Calculations on Fe dissolved in hexagonal ZrB2 (zirconium diboride) (P6/mmm) (Δμi ≤ 0 and vacancy E_f ≥ 0 as the only bounds on the rich limits, no limits from other compounds) with r²SCAN (remark: this method missed its lab check; may not be converged with the cell's size; this route is in doubt) yield an equilibrium activation energy for diffusion by the Zr vacancy mechanism, relative to its most stable site (Zr-rich limit) of 11.20 eV and a B-rich equilibrium activation enthalpy of diffusion via V_Zr, with its most stable site as the zero of energy of 6.71 eV.